- gas-phase reaction Ta(OtBu)5 + H2S → Ta(OtBu)4(SH) + tBuOH: r²SCAN-D4//PBE0-D3(BJ) (remark: not checked against measurements; the saddle lies below the separated products; the barrier from the reactants' complex may be much higher) activation enthalpy at 298 K (one step, from separated reactants) -6.6 kJ/mol
- gas-phase reaction SiH3(NiPr2) → SiH(NiPr2) + H2: CCSD(T)//PBE0-D3(BJ) (remark: the same calculation in ωB97M-V missed its lab check) activation enthalpy at 298 K (one step) 252.6 kJ/mol
- gas-phase HI activation by Co(CO)3 through oxidative addition to yield CoHI(CO)3: PBE0-D3(BJ)//ωB97X-D3(BJ) (remark: the same calculation in ωB97M-V missed its lab check on activation energies) activation enthalpy at 298 K (from separated reactants, doublet path) -27.0 kJ/mol
- gas-phase reaction Mg(iPr)2 → MgH(iPr) + propene: PBE0-D3(BJ) (remark: not checked against measurements) activation enthalpy at 298 K (one step) 124.1 kJ/mol, activation entropy at 298 K and 1 bar (one step) -1 J/(mol K)
- gas-phase reaction ZrCl3(OEt) → ZrCl3(OH) + C2H4: PBE0-D3(BJ) (remark: not checked against measurements) activation enthalpy at 298 K (one step) 251.9 kJ/mol, activation entropy at 298 K and 1 bar (one step) 4 J/(mol K)
- the gas-phase reaction Rh(allyl)(cod) + NH3 → Rh(NH2)(cod) + propene, cod: 1,5-cyclooctadiene: r²SCAN-D4//PBE0-D3(BJ) (remark: not checked against measurements; the saddle lies below the separated products; the barrier from the reactants' complex may be much higher) activation enthalpy at 298 K (one step, from separated reactants) 51.7 kJ/mol
- gas-phase reaction AsH2Br → AsH + HBr: ωB97M-V (remark: not checked against measurements; spin-contaminated; the products need a change of spin) activation enthalpy at 298 K (one step) 227.7 kJ/mol, Gibbs energy of activation at 298 K and 1 bar (one step) 223 kJ/mol, Gibbs energy of activation at 500 K and 1 bar (one step) 219 kJ/mol, Gibbs energy of activation at 700 K and 1 bar (one step) 216 kJ/mol, activation entropy at 298 K and 1 bar (one step) 17 J/(mol K)
- gas-phase abstraction Ir(acac)(CO)2 + OH → Ir(CH3C(O)CHC(CH2)O)(CO)2 + H2O, acac: acetylacetonate: PBE0-D3(BJ)//ωB97X-D3(BJ) (remark: the same calculation in ωB97M-V missed its lab check on activation energies) activation enthalpy at 298 K (from separated reactants, doublet path) -15.2 kJ/mol